DFT results

When the (11-20) surface of Al5P3AsSb in R3m (8.0 Å film) is calculated with r²SCAN, the electron affinity is 4.19 eV.